According to ωB97M-V//r²SCAN+rVV10, SiMe3(OMe) adsorbed on α-cristobalite SiO2(101) with 4.9 single silanols per nm² (coverage 0.61 per nm², intact) (remark: the same calculation in r2SCAN+rVV10 missed its lab check) has an energy of adsorption, negative when adsorption is favorable of -0.84 eV.